* monoclinic Bi₂O₂Se (001) in C2/c, 11.5 Å film: DFT (LDA) electron affinity 4.83 eV
* tetragonal Sr₂ZnO₂I₂ in I4/mmm, two-dimensional crystal, 3 layers: DFT-PBEsol electron affinity 3.75 eV